Simulation summary

| Formula | System | Functional | Remark | Initial-state O 1s core-level binding energy shift relative to the O average in the defect-free film [eV] | O 1s binding energy shift in the initial-state approximation, relative to the same atom without the defect [eV] |
|---|---|---|---|---|---|
| low-density amorphous structure of InGaZnO4 at 5.24 grams per cubic centimetre | O atom (bonded to 3 In and 1 Ga; 3.53 Å from the defect) at interstitial H (charge +1; as a hydroxyl; nearest metals Ga at 2.5 Å, Zn at 2.7 Å, In at 2.9 Å, Ga at 3.0 Å and In at 3.0 Å) | r2SCAN meta-GGA | not checked against measurements; a learned potential made the glass; without the cell's charged background, about 0.2 eV higher per unit of positive charge; with the core hole its sign may differ | 0.74 | 0.20 |
| amorphous In-Ga oxide (In:Ga = 3:1) | O atom (bonded to 2 In and 1 Ga; 3.90 Å from the defect) at interstitial H (charge -1; as a hydroxyl; nearest metals In at 2.6 Å, In at 2.7 Å, In at 2.8 Å, In at 2.9 Å and In at 3.1 Å) | r2SCAN meta-GGA | not checked against measurements; a learned potential made the glass; it may ionize in a larger cell; metals trap two of the electrons, and in HSE06 such forms are almost never as stable as charge +1; without the cell's charged background, about 0.2 eV higher per unit of positive charge; with the core hole its sign may differ | -0.15 | 0.14 |